Simulation summary

Crystal; Symmetry; System; Functional; Remark; Result
bare TiN(100) slab; -; "reaction MoO2Cl2 → MoO2Cl* + Cl* at a full inhibitor layer of aniline (bound by aniline → C6H6N* + ½ H2; 4.5 per nm²), less one molecule per cell,, 1.78 nm² cell, gas at 10 Pa"; transition-state theory on rev-vdW-DF2//r2SCAN+rVV10; "not checked against measurements; the product can fall back, so it assumes a further step that takes 1 s; with estimated vibrations"; "log10 of the net turnover frequency in s⁻¹ at 250 °C, neglecting competing reactions -6.4; log10 of the net turnover frequency in s⁻¹ at 400 °C, neglecting competing reactions -4.8; log10 of the net turnover frequency in s⁻¹ at 550 °C, neglecting competing reactions -3.7"
gaseous Rh(OH)2; -; name: dihydroxorhodium; ωB97M-V//ωB97X-D3(BJ); the doublet is spin-contaminated, so the true gap may differ much; electronic energy of the doublet relative to the quartet 0.28 eV
alpha-quartz SiO₂; P3₂21; oxygen–germanium defect pair (Oᵢ–Ge_Si), charge +1, spin 1/2, about C1 symmetry, nucleus: Si with 4 O at 1.61 to 1.64 Å, 3.22 Å from the atom with the most spin; HSE06; -; net unpaired spin inside the atomic Voronoi polyhedron 0.000 electrons
a shorted capacitor of polar (Pca21) Hf0.5Zr0.5O2 (001) between B-ended TiB2(0001) electrodes; -; 8 cation planes thick, ordered alloy, AlB2-type TiB2 strained to fit the film, abrupt single-domain model, polarization counted from cubic fluorite; PBEsol on r2SCAN+rVV10 geometries; the same calculation in HSE06 missed its lab check; "electron barrier height for polarization directed away from the interface 1.84 eV; φ_Bn at the interface where P points from the film into the electrode 2.42 eV; p-type Schottky barrier with polarisation pointing away from the interface 2.26 eV; φ_Bp at the interface where P points from the film into the electrode 1.68 eV"
hydroxylated monoclinic HfO2(-111), with 2.3 terminal OH and 2.3 bridging OH per nm²; -; "C atom (in C12H14Hf; bonded to H, 2 C and Hf; one of 8 alike) of the adsorbed product of the step O-H* + O-Hf(MeCp)2(OMe)* → (O)2Hf(MeCp)2* + MeOH (earlier: Hf(MeCp)2Me(OMe) binds at O-H and loses Me as CH4), coverage 0.76 per nm²"; PBEsol ΔSCF on r2SCAN+rVV10 geometries; "not checked against measurements; the product may have lower forms"; core-level C 1s binding-energy shift (relative to C bonded to H, 2 C and Hf in gaseous Hf(MeCp)2Me(OMe), 1.42, 1.42 and 2.50 Å from its heavy neighbours) -0.18 eV
bare β-Ga2O3(010); -; reaction Ga* + 3 HCl(g) + 2 CO(g) → Ga vacancy holding 3 H + GaCl3(CO)2(g) at a top Ga atom (originally bonded to 3 O), 1.37 nm² cell; rev-vdW-DF2//r2SCAN+rVV10; "not checked against measurements; the surface is metastable, as it has a lower form"; net reaction energy per atom removed -4.17 eV
low-density a-InGaZnO₄ model with ρ = 5.24 g·cm⁻³; -; "In atom (bonded to 5 O; 3.74 Å from the defect) at an O vacancy holding two H (charge +2; as one H on metal and a hydroxyl; the missing O was bonded to 2 Ga and 1 Zn; nearest metals Ga at 1.7 Å, Ga at 1.9 Å, In at 4.0 Å, Ga at 4.0 Å and Zn at 4.2 Å)"; r²SCAN; "not checked against measurements; a learned potential made the glass; without the cell's charged background, about 0.2 eV higher per unit of positive charge; with the core hole its sign may differ"; "initial-state In 1s core-level binding energy shift relative to the In average in the defect-free film -0.34 eV; In 1s binding energy shift without final-state effects, relative to the same atom in the absence of the defect 0.00 eV"
breakdown of AlH(CH₃)₂ already adsorbed on Al/Ir-terminated IrAl(110) into AlH(CH₃)* and CH₃*; -; -; optB88-vdW//rev-vdW-DF2; "the same calculation in rev-vdW-DF2 missed its lab check; it probably has a faster way to split"; transition-state level on the energy profile, with the gas-phase reactant as zero -2.36 eV